Calculated properties

Ca2 Cu2 Te3 (#12) | r2SCAN | computed band gap 0.1 eV
CuSc2TaN4 (P21/m) | r2SCAN | computed band gap 0.0 eV
B4 C2 O12 Sb2 (#14) | r2SCAN+rVV10 | computed band gap 2.9 eV
rutile SnO2 (#136), without spin polarization | r2SCAN | computed band gap 1.8 eV; vs experiment: SnO2 (rutile, P42/mnm): band gap = 3.5 eV